Simulation summary

Fm-3m Au(111) on I4/mmm Bi2O2Te(101), fit 3
functional: r2SCAN+rVV10
minimum distance across the interface d_min: 2.77 Å
potential step due to the interface dipole: 1.67 eV

α-Co2Si(101)/cubic CdS(110) interface
functional: r2SCAN+rVV10
minimum distance across the interface d_min: 2.13 Å
potential step due to the interface dipole: 0.384 eV